Computed values

gaseous SnMeI3⁻, doublet, anion of: triiodo(methyl)tin by ωB97X-D3(BJ) => Sn partial atomic charge (Hirshfeld) 0.22 e, Hirshfeld partial charge on the methyl (Me) ligand -0.19 e, charge on each iodine atom by Hirshfeld partitioning -0.34 e, Hirshfeld spin population ρ$_{spin}$(Sn) 0.34, Hirshfeld spin population of the methyl group 0.05, Hirshfeld spin on each I 0.20
gaseous SnH2(NCMe), name: (acetonitrile)dihydridotin by ωB97X-D3(BJ) => Sn partial atomic charge (Hirshfeld) 0.08 e, q$_{Hirshfeld}$ of each terminal H on the central Sn -0.15 e, Hirshfeld charge on the acetonitrile ligand 0.21 e
gaseous Sn(OtBu)2, name: bis(tert-butoxo)tin by ωB97X-D3(BJ) => Sn partial atomic charge (Hirshfeld) 0.47 e, least positive Hirshfeld charge on one tert-butoxo ligand -0.26 e, most positive Hirshfeld charge on one tert-butoxo ligand -0.21 e
gaseous SnMe2I⁻, singlet, anion of: iododimethyltin by ωB97X-D3(BJ) => Sn partial atomic charge (Hirshfeld) 0.00 e, Hirshfeld charge on each CH3 ligand -0.29 e, I partial atomic charge (Hirshfeld) -0.43 e
gaseous Sn(OMe), name: methoxotin by ωB97X-D3(BJ) => Sn partial atomic charge (Hirshfeld) 0.27 e, sum of Hirshfeld atomic charges over the OCH3 ligand -0.27 e, Hirshfeld spin population ρ$_{spin}$(Sn) 0.93, Hirshfeld spin population on the methoxo ligand 0.07
gaseous SnMe3(O2CH), name: (formato)trimethyltin by ωB97X-D3(BJ) => Sn partial atomic charge (Hirshfeld) 0.60 e, Hirshfeld charge on each CH3 ligand -0.09 e, Hirshfeld charge on the formato ligand -0.32 e
gaseous SnMe2(NH2)⁺, singlet, cation of: amidodimethyltin by ωB97X-D3(BJ) => Sn partial atomic charge (Hirshfeld) 0.86 e, Hirshfeld charge on each CH3 ligand 0.07 e, Hirshfeld partial charge on the amido ligand 0.00 e
gaseous Sn(NEtMe)4⁻, doublet, anion of: tetrakis(ethylmethylamido)tin by ωB97X-D3(BJ) => Sn partial atomic charge (Hirshfeld) 0.46 e, least positive Hirshfeld charge on one ethylmethylamido ligand -0.39 e, most positive Hirshfeld charge on one ethylmethylamido ligand -0.35 e, Hirshfeld spin population ρ$_{spin}$(Sn) 0.48, lowest Hirshfeld spin population on one ethylmethylamido ligand 0.02, highest Hirshfeld spin population on one ethylmethylamido ligand 0.25
gaseous SnMe(NH2)3⁻, doublet, anion of: triamido(methyl)tin by ωB97X-D3(BJ) (remark: the ion is at best metastable) => Sn partial atomic charge (Hirshfeld) 0.25 e, Hirshfeld partial charge on the methyl (Me) ligand -0.26 e, Hirshfeld charge of the most electron-rich amido ligand -0.34 e, max. Hirshfeld charge per NH2 ligand -0.30 e, Hirshfeld spin population ρ$_{spin}$(Sn) 0.50, Hirshfeld spin population of the methyl group 0.07
gaseous SnCl3Br⁻, doublet, anion of: bromotrichlorotin by ωB97X-D3(BJ) => Sn partial atomic charge (Hirshfeld) 0.33 e, least positive chlorine partial atomic charge (Hirshfeld) -0.36 e, most positive chlorine Hirshfeld atomic charge -0.31 e, Br partial atomic charge (Hirshfeld) -0.36 e, Hirshfeld spin population ρ$_{spin}$(Sn) 0.38, least positive Hirshfeld spin population of any chlorine atom 0.07
gaseous SnMe(NMe2)⁺, doublet, cation of: (dimethylamido)(methyl)tin by ωB97X-D3(BJ) => Sn partial atomic charge (Hirshfeld) 0.64 e, Hirshfeld partial charge on the methyl (Me) ligand -0.05 e, dimethylamido ligand charge (Hirshfeld) 0.41 e, Hirshfeld spin population ρ$_{spin}$(Sn) 0.03, Hirshfeld spin population of the methyl group 0.05, Hirshfeld α − β electron population of the N(CH₃)₂ fragment 0.92
gaseous SnBr⁺, singlet, cation of: tin monobromide by ωB97X-D3(BJ) => Sn partial atomic charge (Hirshfeld) 0.96 e, Br partial atomic charge (Hirshfeld) 0.04 e
gaseous SnMe3Ph⁺, doublet, cation of: trimethyl(phenyl)tin by ωB97X-D3(BJ) => Sn partial atomic charge (Hirshfeld) 0.60 e, Hirshfeld charge on each CH3 ligand -0.03 e, Hirshfeld charge on the phenyl ligand 0.49 e, Hirshfeld spin population ρ$_{spin}$(Sn) 0.07, lowest integrated Hirshfeld spin density on a single CH3 ligand -0.01, maximum Hirshfeld α − β electron population of any one Me ligand 0.03
gaseous SnMe⁻, triplet, anion of: methyltin by ωB97X-D3(BJ) => Sn partial atomic charge (Hirshfeld) -0.64 e, Hirshfeld partial charge on the methyl (Me) ligand -0.36 e, Hirshfeld spin population ρ$_{spin}$(Sn) 1.86, Hirshfeld spin population of the methyl group 0.14
gaseous SnCl2(AsH3), name: (arsine)dichlorotin by ωB97X-D3(BJ) => Sn partial atomic charge (Hirshfeld) 0.32 e, charge on each chlorine atom by Hirshfeld partitioning -0.28 e, Hirshfeld charge on the arsine ligand 0.24 e
gaseous SnH3(NHMe), name: trihydrido(methylamido)tin by ωB97X-D3(BJ) => Sn partial atomic charge (Hirshfeld) 0.45 e, minimum Hirshfeld atomic charge among terminal H atoms on the central Sn -0.10 e, most positive charge from Hirshfeld population analysis for a terminal hydrogen attached to the tin centre -0.09 e, Hirshfeld charge on the methylamido ligand -0.18 e
gaseous SnMe2(OMe)2⁺, doublet, cation of: dimethoxodimethyltin by ωB97X-D3(BJ) => Sn partial atomic charge (Hirshfeld) 0.75 e, Hirshfeld charge on each CH3 ligand 0.05 e, lowest Hirshfeld charge on a single methoxo ligand -0.16 e, highest Hirshfeld charge on a methoxy ligand 0.32 e, Hirshfeld spin population ρ$_{spin}$(Sn) 0.01, Hirshfeld spin on each CH₃ ligand 0.01
gaseous SnMe3(SiH3)⁻, doublet, anion of: trimethyl(silyl)tin by ωB97X-D3(BJ) (remark: the ion is at best metastable) => Sn partial atomic charge (Hirshfeld) 0.21 e, least positive Hirshfeld group charge among the methyl ligands -0.28 e, q$_{max}$ (Hirshfeld, single CH3 ligand) -0.25 e, net Hirshfeld charge of the SiH3 fragment -0.44 e, Hirshfeld spin population ρ$_{spin}$(Sn) 0.37, lowest integrated Hirshfeld spin density on a single CH3 ligand 0.01
gaseous SnMe(OMe)⁻, doublet, anion of: methoxo(methyl)tin by ωB97X-D3(BJ) => Sn partial atomic charge (Hirshfeld) -0.22 e, Hirshfeld partial charge on the methyl (Me) ligand -0.33 e, sum of Hirshfeld atomic charges over the OCH3 ligand -0.46 e, Hirshfeld spin population ρ$_{spin}$(Sn) 0.86, Hirshfeld spin population of the methyl group 0.07, Hirshfeld spin population on the methoxo ligand 0.07
gaseous SnH3I, name: trihydridoiodotin by ωB97X-D3(BJ) => Sn partial atomic charge (Hirshfeld) 0.37 e, charge on each hydrogen atom by Hirshfeld partitioning -0.07 e, I partial atomic charge (Hirshfeld) -0.15 e
gaseous SnF2Br⁺, singlet, cation of: bromodifluorotin by ωB97X-D3(BJ) => Sn partial atomic charge (Hirshfeld) 1.13 e, charge on each fluorine atom by Hirshfeld partitioning -0.17 e, Br partial atomic charge (Hirshfeld) 0.21 e
gaseous SnHEt2⁺, singlet, cation of: diethylhydridotin by ωB97X-D3(BJ) => Sn partial atomic charge (Hirshfeld) 0.83 e, charge from Hirshfeld population analysis on the lone H bound to the central Sn -0.03 e, Hirshfeld partial charge of each Et group 0.10 e
gaseous SnEtCl⁻, doublet, anion of: chloro(ethyl)tin by ωB97X-D3(BJ) => Sn partial atomic charge (Hirshfeld) -0.21 e, Hirshfeld partial charge on the ethyl (Et) ligand -0.36 e, Cl partial atomic charge (Hirshfeld) -0.43 e, Hirshfeld spin population ρ$_{spin}$(Sn) 0.86, Hirshfeld spin population summed over the atoms of the ethyl ligand 0.09, Hirshfeld spin population ρ$_{spin}$(Cl) 0.05
gaseous SnMe2(OH)⁻, singlet, anion of: hydroxodimethyltin by ωB97X-D3(BJ) => Sn partial atomic charge (Hirshfeld) 0.02 e, Hirshfeld charge on each CH3 ligand -0.32 e, net Hirshfeld charge of the hydroxide ligand -0.38 e
gaseous SnMe3(OSiMe3), name: trimethyl(trimethylsiloxo)tin by ωB97X-D3(BJ) => Sn partial atomic charge (Hirshfeld) 0.61 e, Hirshfeld charge on each CH3 ligand -0.10 e, Hirshfeld charge on the trimethylsiloxo ligand -0.30 e